| compound | space group | system | method | remark | result |
|---|---|---|---|---|---|
| MnCo4In3 | No. 166 | +1.5% biaxial (0001) strain at constant perpendicular cell length | PBEsol | - | average distance from each atom to its closest neighbor 2.554 Å; min. Mn–1NN distance 2.556 Å; distance from manganese to the furthest atom in its first coordination sphere 2.640 Å |
| CdPb4S5 | No. 139 | uniaxial strain ∥ [100]: -1% | r²SCAN | - | harmonic average of the effective mass of holes over crystal directions 0.251 m0; E(ε) − E(0) 0.560 meV atom⁻¹; uniaxial stress (tension positive) -0.633 GPa |
| LuPd3Au | No. 1 | P1 chemical order, 39% hetero-pairs | HSE06 | - | calculated band-gap energy 0.00 eV |
| Lu3TiO | No. 221 | - | r²SCAN | doubtful: it includes the strain energy of another functional's geometry | enthalpy of formation -1.09 eV/atom |